We ran CCSD(T)//ωB97X-D3(BJ) on the dissociation of CHBr$_3$ into CHBr$_2$ and Br in the gas phase (remark: not checked against measurements) and found that its ΔE$_{diss}$(0 K) is 2.52 eV.
We ran r²SCAN+rVV10 on single Pt atom on freestanding pristine monolayer WSe$_2$ in the 1H phase (at its adsorption site) and found that its Bader partial charge of platinum is -0.17 e, its m$_{Hirshfeld}$(Pt) is 0.00 μB, its total spin moment M$_{tot}$ is 0 μB, its distance of closest approach between Pt and Se atoms is 2.39 Å and its distance of closest approach between Pt and W atoms is 2.75 Å.
We ran r²SCAN+rVV10 on the ligand transfer O* + MoF6 → O-MoF5* + F*, which hands F to a top Zn atom (originally bonded to 3 O) on bare wurtzite ZnO(10-10) (1.34 nm² cell) (remark: the saddle may be that of another motion) and found that its Bader atomic charge of the reacting zinc atom in the transition-state structure is 1.34 e, its Bader atomic charge of the reacting oxygen atom in the transition-state structure is -1.03 e, its Bader atomic charge of the reacting molybdenum atom in the transition-state structure is 3.08 e and its Bader atomic charge of the reacting fluorine atom in the transition-state structure is -0.76 e.
We ran PBEsol + non-self-consistent spin-orbit coupling on rescaled r²SCAN geometries on a freestanding 2.96-nm-thick (101)-oriented thin film of moly disilicide (space group I4/mmm, #139) (30 atomic planes, Si termination top and bottom, bulk-truncated d$_{12}$(Si–Mo) = 0.99 Å, 300 K, I ∥ [1-1-1]) (remark: not checked against measurements) and found that its ballistic electrical conductance per unit width with a rigid -0.2 eV shift of the Fermi level is 7.97 G₀/nm, its ballistic electrical conductance per unit width with a rigid -0.1 eV shift of the Fermi level is 8.12 G₀/nm, its ballistic electrical conductance per unit width with a rigid +0.1 eV shift of the Fermi level is 7.96 G₀/nm and its ballistic electrical conductance per unit width with a rigid +0.2 eV shift of the Fermi level is 6.80 G₀/nm.
When the reaction O-H* + Mo(MeCp)(CO)2(NO) → O-Mo(CO)2(NO)* + MeCpH (Mo(MeCp)(CO)2(NO) = dicarbonyl(methylcyclopentadienyl)(nitrosyl)molybdenum) on hydroxylated monoclinic ZrO2(-111), with 4.5 bridging OH per nm² (1.33 nm² cell) is calculated with HSE06-D3(BJ)//r²SCAN+rVV10 (remark: r2SCAN+rVV10 missed its lab check on barriers), the surface reaction barrier starting from the adsorbed state is 1.13 eV and the transition-state energy relative to the separated reactants is -0.09 eV.
When H at an interstitial site in amorphous In-Ga oxide (In:Ga = 3:1 at. ratio) (Fermi level at the conduction band edge, relative to ½H$_2$) is calculated with DD-PBE0 (remark: a learned potential made the glass; not checked against measurements; some of its traps are shallow in r2SCAN, and may ionise in a larger cell), the standard deviation of the formation energy over sites, charge state -1 is 0.49 eV and the std. dev. of ΔE$_f$ among defect sites (charge state -1, only hydride sites kept at -1) is 0.34 eV.
We ran r²SCAN+rVV10 on the etch step Cl2(g) → 2 Cl (each on 1 Ta) (Cl2 breaking its Cl-Cl bond) on clean TaC(100) surface (lateral cell area of 1.29 nm²) and found that its ZPE correction to the reaction energy (separated reactants → product) is 0.04 eV.
We ran RPBE ΔSCF on r²SCAN+rVV10 geometries on an N atom (in H4NSi3; bonded to 3 Si, and to 2 Ru of the surface) of reacted trisilylamine (split into H4NSi3 (on O and Ru) and 5 × H (on Ru)) on Ru(0001) slab with an ordered (2×2) overlayer of O adatoms in threefold hcp positions (¼ monolayer) (areal coverage of 0.99 per square nanometer) (remark: not checked against measurements; other products may be lower) and found that its N 1s binding energy shift relative to N bonded to 3 Si in gas-phase SiH$_3$(NSi$_2$H$_6$), with the work function of the adsorbate-free surface added is -1.41 eV.
We ran HSE06 on r²SCAN geometries on an O atom (bonded to 2 In and 1 Zn; to 1 In, 1 Ga and 1 Zn without the defect; 1.57 Å from the defect) at an O vacancy (charge +2; the missing O was bonded to 3 In and 1 Ga; nearest metals In at 1.7 Å, Ga at 2.5 Å, In at 2.5 Å, In at 2.6 Å and Zn at 3.0 Å) in amorphous InGaZnO4 of low density (5.53 g/cm³) (remark: such values missed their lab check; a learned potential made the glass; includes a lasting rearrangement of the glass) and found that its nuclear quadrupole coupling constant C_Q of ¹⁷O is 5.29 MHz.
We ran PBE0-D3(BJ)//ωB97X-D3(BJ) on the gas-phase dissociative ionization e⁻ + dmae → (CH3)2NCH2CH2 + O⁺ + 2 e⁻ (parent molecule: 2-dimethylaminoethoxyl radical) (remark: not checked against measurements) and found that its thermochemical threshold E$_{th}$(0 K) is 17.92 eV.
We ran RPBE//r²SCAN+rVV10 on the removal of one surface atom as AlCl2(g) on initially clean Al(100) after adsorption of 18.9 Cl atoms per nm² (lateral cell area of 1.27 nm²) (remark: not checked against measurements; a rebuilt layer, which a real surface needn't reach; an upper bound) and found that its lowest-energy removal cost among the sites examined, any ligands taken off the surface is 0.25 eV.
We ran r²SCAN+rVV10 on Co lattice-matched in-plane to an Au(110) substrate (3 ML film) (remark: two layers have merged into one denser, buckled layer) and found that its Φ is 4.76 eV, its shortest distance between the first layer and substrate Au atoms is 2.63 Å, its Bader charge per atom in the first layer is 0.28 e, its magnitude of the Hirshfeld spin moment per top-layer atom is 2.08 μB and its surface d-band center vs. E$_F$, top layer is -1.90 eV.